{"formula": "cubic Fe2MnSi", "sg": "Fm-3m, No. 225", "case": "niobium on the silicon site (NbSi), 1 in 8", "xc": "PBEsol+DMFT", "maximum long-time d-shell magnetic moment in the paramagnetic phase [μ_B]": 2.717, "largest instantaneous d-shell moment m_inst [μ_B]": 3.054}
{"formula": "tetragonal Cl4Np", "sg": "I4_1/amd, No. 141", "experiment": "a = 8.25, c = 7.46 Å (ThCl4 type, body-centred tetragonal, X-ray diffraction), density 4.96 g/cm³ (298 K)", "xc": "DFT-PBEsol", "a [angstrom]": 8.187, "c [angstrom]": 7.504, "calculated density [g cm⁻³]": 5.003, "mean distance to the closest neighbouring atom [angstrom]": 2.613, "shortest interatomic distance [angstrom]": 2.613}
{"formula": "SrAgCrSe3", "sg": "P21/m", "case": "Cu substituting for Ag, 1 in 4", "xc": "DFT (r2SCAN)", "calculated max. energy gap near EF [eV]": 0.401, "calculated energy of the lowest unoccupied state relative to the highest occupied state [eV]": 0.401}
{"formula": "monoclinic NbRu3Ta5W3", "sg": "Pm, No. 6", "case": "neutral tantalum-on-ruthenium antisite defect (TaRu) (site 3 of 3), 24-atom cell", "xc": "hybrid DFT (HSE06)", "density of states N(E) averaged over approximately EF ± 0.4 eV [states/eV per atom]": 0.347}
{"formula": "tetragonal In6YZn", "sg": "P4/mmm, No. 123", "case": "tin on the indium site (SnIn) (site 1 of 2), 1 in 24", "xc": "OFR2", "remark": "doubtful: it includes the strain energy of another functional's geometry", "substitutional energy [eV]": 0.02}
{"formula": "Ca3Pd", "case": "(010)-oriented film, about 10 Å thick", "xc": "optB86b-vdW", "work function Φ [eV]": 2.83}
{"formula": "monoclinic RhS3Sb", "sg": "P2_1/m, No. 11", "case": "freestanding sheet, 2 layers", "xc": "HISS", "calculated minimum direct band gap [eV]": 1.478}
{"formula": "ε-Fe", "case": "substitutional ruthenium atom (RuFe), 1 in 36", "xc": "DFT-PBEsol", "remark": "doubtful", "density of states N(E) averaged over approximately EF ± 0.4 eV [states/eV per atom]": 1.232}
{"formula": "tetragonal Mo5Pt4", "sg": "I4/mmm, No. 139", "xc": "MEAM (force field)", "min. optical phonon freq. at Γ (imag. as negative) [cm-1]": 80.47}
{"formula": "monoclinic BiF5Ni", "sg": "C2/c, No. 15", "case": "tin on the bismuth site (SnBi), 1 in 4", "xc": "DFT (r2SCAN)", "remark": "not the ground state", "net spin magnetisation per cell [μ_B]": 7, "highest spin moment of any atom [μ_B]": 1.738}
{"formula": "tetragonal IrPtZr4", "sg": "P4/mcc, No. 124", "xc": "DFT-PBEsol", "min. optical phonon freq. at Γ (imag. as negative) [cm-1]": 61.03}
{"formula": "triclinic C4HgN4S4Zn", "sg": "P1, No. 1", "xc": "DFT (r2SCAN)", "lattice parameter b [angstrom]": 8.196, "c [angstrom]": 8.197}
{"formula": "tetragonal Ga6LaSc", "sg": "P4/mmm, No. 123", "case": "aluminum on the gallium site (AlGa) (next to 8 Ga, 2 La and 2 Sc), 1 in 24", "xc": "DFT (r2SCAN)", "remark": "doubtful: the cells may differ in a second way, such as a distortion that only some of them made, so their differences needn't come from the stated change", "a [angstrom]": 4.243, "c [angstrom]": 8.713, "average distance from the dopant site to its 12 nearest neighbors [angstrom]": 2.965, "relative variation of the volume per atom [%]": 0.536}
{"formula": "CaCuSb", "sg": "P63/mmc", "case": "neutral Sb vacancy, 24-atom cell, from the pure elements", "xc": "DFT-PBEsol", "E_form [eV]": 3.38}
{"formula": "monoclinic CuInSe3Sr(0 1 0) surface", "sg": "P2_1/m, No. 11", "case": "10.1 Å film", "xc": "hybrid DFT (HSE06)", "electron affinity (EA) [eV]": 3.72}
{"formula": "LaSbP2", "sg": "Cm", "case": "Ba substituting for La, 1 in 9", "xc": "hybrid DFT (HSE06)", "remark": "doubtful: it includes the strain energy of another functional's geometry", "substitutional energy [eV]": 1.99}